compound  symmetry  case  functional  remark  true stress at the onset of the first instability (soft phonon mode) [GPa]  critical engineering shear strain γ_c for the first lattice instability [%]
ruthenium  Fm-3m  pure shear stress on the (111) plane in the [1-10] direction  r2SCAN meta-GGA  not checked against measurements; approximate; only a few wavevectors were tested  14.7  9.4